Simulation summary

| Formula | Symmetry | System | Theory | E_strain [meV atom⁻¹] | Uniaxial stress σ (positive in tension) [GPa] |
|---|---|---|---|---|---|
| monoclinic Sn8S4SeTe3 | C2/m, #12 | -2% uniaxial strain parallel to [001] | PBEsol | 1.841 | -1.084 |